[DFT-r2SCAN] Mn5O6(P2O7) (P-1): max. atomic moment = 3.81 Bohr magnetons, magnetisation μ0M = 0.00 T, E(lowest non-FM order) − E(FM) = -33 meV per magnetic atom